Computed values

PBEsol run on Ga2BP3 [I-4m2, No. 119] (remark: doubtful) finished: mean clamped-ion dielectric constant = 11.21, isotropically averaged refractive index n(λ → ∞) = 3.348
PET-MAD-S 1.6 (machine-learned potential) run on Sr2Ge3Al5 [P-4m2] finished: softest optical mode frequency at q = 0 (negative if unstable) = 59.32 cm⁻¹